Computed values

[DFT-r2SCAN] InGaZnO4 (amorphous), O atom (bonded to 2 In, 1 Ga and 1 Zn; to 1 In, 1 Ga and 1 Zn without the defect; 3.54 Å from the defect) at interstitial H (charge -1; as a hydroxyl; nearest metals Ga at 2.4 Å, In at 2.5 Å, In at 2.7 Å, In at 2.9 Å and In at 3.1 Å) (remark: such values missed their lab check; a learned potential made the glass; metals trap two of the electrons, and in HSE06 such forms are almost never as stable as charge +1; includes a lasting rearrangement of the glass; the sign means little, as η is near 1): nuclear quadrupole coupling constant C_Q of ¹⁷O = -3.12 MHz, quadrupolar asymmetry = 0.92